Calculated properties

Lu-doped wurtzite GaN with Lu on 8.33% of cation sites, (0001) epitaxial film, +3% biaxial strain, alloy modeled by one Ga44Lu4N48 SQS, polarization reversal of 48 formula units along the lowest path found without constraints; r²SCAN+rVV10 (remark: not checked against measurements); ΔEsw (switching barrier) 91.9 meV per formula unit
Sn adatom on free-standing 1H-TaS2 monolayer with a Ta monovacancy; rev-vdW-DF2 (remark: not checked against measurements; a trap on the path costs more to leave; leaving the opening costs more); out-of-plane migration barrier through the layer from the landing site 0.49 eV